Calculated properties

Q: What does HSE06 give for a neutral Ba antisite on the Pd site in Ba1 P1 Pd1 in P-6m2 (24-atom cell) (remark: doubtful)?
A: The density of states within about 0.4 eV of the Fermi level is 0.281 states/eV per atom.

Task: estimate the rMS-RPBEl result for Nb replacing Sn in D019 Ti3Sn in P6_3/mmc (1 in 6).
Answer: density of states within about 0.4 eV of the Fermi level 1.160 states/eV per atom